Calculated properties

1. CdIn5Ga2As6Sb2 (space group Cm), far pair: MACE-MPA-0 (machine-learned potential) defect pairing energy (negative when pairing is favourable) 0.134 eV
2. SnGe2STe2 (space group P3m1), Pb substituting for Ge (next to 3 S and 3 Te), 1 in 8: LDA (remark: doubtful: it includes the strain energy of another functional's geometry) substitution energy -0.35 eV
3. Ta<sub>2</sub>CaO<sub>6</sub> (space group No. 12), neutral Ca vacancy, 36 atoms per supercell, pure elements as reference: GGA-PBEsol ΔE<sub>f</sub> 11.48 eV
4. AgYSrSe<sub>3</sub> (space group No. 11), (001) face, 8.9 Å thick: HSE06 (remark: doubtful: it includes the strain energy of another functional's geometry) γ<sub>surf</sub> 0.34 J m⁻²